- TaMo3 (P4/nmm, no. 129), substitutional titanium on the tantalum site, 1 in 8: r2SCAN+SOC substitution energy E_sub -0.06 eV
- Ba2Au (P-3m1), Ni substituting for Au, 1 in 9: DFT-PBEsol substitution energy E_sub 1.64 eV
- B2 VRu (Pm-3m, no. 221), substitutional copper on the vanadium site, 1 in 16: DFT (r2SCAN) substitution energy E_sub -0.39 eV
- Ti2GaC MAX phase (P63/mmc), P substituting for C, 1 in 8: r2SCAN+D3(BJ) substitution energy E_sub 1.16 eV